Calculated properties

Q: What does PET-OMat-S (machine-learned potential) give for rhombohedral Sb3GaAlN5 [R3m, no. 160]?
A: The ΔEf is 0.12 eV/atom.

Task: estimate the SevenNet-l3i5 (machine-learned potential) result for tetragonal CdCuAgSiTe4 [I-4, no. 82].
Answer: ΔEf -0.20 eV/atom

Task: estimate the LDA result for tetragonal SnCdK2S4 [I-4, no. 82].
Answer: ΔEf -0.93 eV/atom

Q: What does optB88-vdW give for rhombohedral Zn4BeS4Te [R3m, no. 160] (remark: doubtful: it includes the strain energy of another functional's geometry)?
A: The ΔEf is -0.82 eV/atom.

Task: estimate the RPA@r2SCAN result for rhombohedral Ni3Mg2Si [R-3m, no. 166].
Answer: ΔEf -0.42 eV/atom

Task: estimate the r²SCAN result for rhombohedral SnCr2CoO6 [R3, no. 146].
Answer: ΔEf -1.96 eV/atom

Q: What does r2SCAN+D3(BJ) give for tetragonal AlGaZnO4 [I-4, no. 82]?
A: The ΔEf is -2.32 eV/atom.

Task: estimate the HSE06 result for CaPd2AgZn2 [P-3m1].
Answer: ΔEf -0.52 eV/atom

Q: What does LAK give for tetragonal LiCsS [P4/nmm, no. 129]?
A: The ΔEf is -1.40 eV/atom.

Q: What does rSCAN give for orthorhombic Al2ZnCu5 [Cmmm, no. 65] (remark: doubtful: it includes the strain energy of another functional's geometry)?
A: The ΔEf is -0.18 eV/atom.

Q: What does PBEsol give for Ti2Co [I4/mmm]?
A: The ΔEf is -0.31 eV/atom.

Task: estimate the GAM result for Mg3Zn5S5Se3 [P3m1] (remark: doubtful: it includes the strain energy of another functional's geometry).
Answer: ΔEf -0.75 eV/atom

Q: What does r²SCAN give for VMo3 [Fm-3m]?
A: The ΔEf is -0.11 eV/atom.

Task: estimate the SevenNet-l3i5 (machine-learned potential) result for tetragonal Pb2Ru [I4/mcm, no. 140].
Answer: ΔEf 0.16 eV/atom

Q: What does MACE-MPA-0 (machine-learned potential) give for monoclinic SnAl2Ag3Sr6 [C2, no. 5]?
A: The ΔEf is -0.30 eV/atom.

Q: What does rMS-RPBEl give for tetragonal GaAlTl2S4 [I-42m, no. 121]?
A: The ΔEf is -0.65 eV/atom.

Q: What does SevenNet-l3i5 (machine-learned potential) give for monoclinic Sn2ZrHfO8 [C2, no. 5]?
A: The ΔEf is -2.47 eV/atom.

Task: estimate the PBEsol result for tetragonal NbGaPb2O6 [I4/m, no. 87].
Answer: ΔEf -1.91 eV/atom

Q: What does PBEsol give for InAlO3 [R3c]?
A: The ΔEf is -2.36 eV/atom.

Q: What does r²SCAN give for tetragonal NiSi [P4/nmm, no. 129]?
A: The ΔEf is -0.41 eV/atom.
Measurements on NiSi (Pnma) find a formation enthalpy of -89.6 kJ/mol (298 K).

Q: What does RPA@r2SCAN give for Sc2Pd2AgAu [Amm2]?
A: The ΔEf is -0.73 eV/atom.

Task: estimate the r²SCAN result for orthorhombic CdCaBaS3 [Cmcm, no. 63].
Answer: ΔEf -1.87 eV/atom

Q: What does PBEsol give for trigonal AlLiS2 [P-3m1, no. 164]?
A: The ΔEf is -1.29 eV/atom.

Q: What does vdW-DF-C09 give for orthorhombic K2SiP2 [Ibam, no. 72] (remark: doubtful: it includes the strain energy of another functional's geometry)?
A: The ΔEf is -0.54 eV/atom.

Task: estimate the MS1 result for β-Nb2C.
Answer: ΔEf -0.51 eV/atom
Measurements on Nb2C (β) find a formation enthalpy of -195 kJ/mol (298.15 K).

Task: estimate the PBEsol result for orthorhombic CuNiRuTa [Pmmm, no. 47].
Answer: ΔEf -0.22 eV/atom

Q: What does PET-OMat-S (machine-learned potential) give for TiZr5 [C2/m]?
A: The ΔEf is 0.09 eV/atom.

Q: What does MACE-MPA-0 (machine-learned potential) give for hexagonal Hf2CSb [P63/mmc, no. 194]?
A: The ΔEf is -0.80 eV/atom.

Q: What does HSE06 give for tetragonal ordered Ta2.5Nb0.5Rh [P-4m2, no. 115] (remark: doubtful: it includes the strain energy of another functional's geometry)?
A: The ΔEf is -0.43 eV/atom.

Task: estimate the MACE-MPA-0 (machine-learned potential) result for orthorhombic TiTaCN [Pmn21, no. 31].
Answer: ΔEf -1.05 eV/atom

Task: estimate the HSE06 result for cubic SrBaGe2O6 [Fm-3m, no. 225].
Answer: ΔEf -2.19 eV/atom

Q: What does PET-OMat-S (machine-learned potential) give for monoclinic WGeSi [C2/c, no. 15]?
A: The ΔEf is 0.01 eV/atom.